DFT results

compound; space group; system; method; remark; top optical phonon [cm-1]
Ga2BAs3; Imm2, #44; using the Ga2BP3 cell parameters; r²SCAN; without LO-TO splitting; 703
Mg6HgSe3Te4; R3m, #160; -; GGA-PBEsol; without LO-TO splitting; 307